Crystal, Symmetry, Case, Method, Remark, Result, experiment
hexagonal Mn5Ni, P-62m, -, GGA-PBEsol, -, lowest ω_opt(Γ) (< 0 if imaginary) 193.8 cm^-1, -
WOF4, I4, -, rVV10, -, theoretical lowest direct bandgap 4.498 eV, -
monoclinic Cd3HgSTe3, Pm, pressure: 6 GPa, HSE, -, maximum distance from S to its first-shell neighbors 2.525 Å; volumetric strain -10.31 %, -
tetragonal SrAl2Te4, P4/nbm, -, r²SCAN, -, volume per atom 33.8 A^3/atom, -
trigonal Mg2Al2S2Se3, P-3m1, -, r2SCAN+D3(BJ), -, theoretical lowest direct bandgap 2.156 eV, -
tetragonal Zr2AgAl, P4/mmm, -, GGA-PBEsol, -, C13 94.51 GPa; C33 171.0 GPa; C44 83.06 GPa; unscreened plasma energy averaged over polarisation directions 4.566 eV; free-carrier plasma energy in the ab plane 5.059 eV; unscreened plasma frequency along c 3.367 eV, -
RuB2, Pmmn, -, RPA@r2SCAN, doubtful: it includes the strain energy of another functional's geometry, E_form -0.25 eV/atom, -
tetragonal GeO2, I-4m2, -, LDA, doubtful: it includes the strain energy of another functional's geometry, E_form -1.80 eV/atom, GeO2 (phase not stated): formation enthalpy -539.2 kJ/mol
rhombohedral WTi2MoC4, R3m, -, HSE, doubtful: it includes the strain energy of another functional's geometry, E_form -0.46 eV/atom, -
AsTeS2, P1, -, rVV10, -, theoretical bandgap 0.52 eV, -
NbAl, Fd-3m, -, GGA-PBEsol, without LO-TO splitting, highest Γ-point phonon frequency 311 cm^-1, -
ZrHfTiO, Immm, -, vdW-DF2, -, E_form -1.48 eV/atom, -
CsRbNiO2, Cmcm, -, HSE, -, E_form -1.27 eV/atom, -
orthorhombic YSc2AlN4, Cmmm, (010) plane strained biaxially by +1.2%, GGA-PBEsol, -, theoretical lowest direct bandgap 0.159 eV, -
rhombohedral ScY2Ga2N5, R3m, -, MACE-MPA-0 (machine-learned potential), without LO-TO splitting, highest Γ-point phonon frequency 630 cm^-1, -
rhombohedral Ti3Mo3RhCu, R3, -, PET-MAD-S 1.6 (machine-learned potential), -, C44 100.5 GPa; isotropic Poisson ratio (VRH) 0.276; aggregate compressional wave velocity VP 5.918 km/s; aggregate shear-wave velocity VS 3.294 km/s; Debye temperature from elastic constants 443.4 K, -